formula & symmetry & case & method & remark & net spin moment [μB/atom] \\
\hline
cubic LiPbTiH$_{6}$ & F-43m & - & LDA & - & 0.01 \\
2H-BaMnO$_{3}$ & P6$_{3}$/mmc & - & PBEsol & not the ground state & 0.60 \\
cubic Zr$_{3}$Fe$_{3}$C & Fd-3m & - & PBE & - & 0.65 \\
orthorhombic NaFeMnO$_{4}$ & Imma & -0.75% uniaxial strain parallel to [001] & PBE & - & 0.26 \\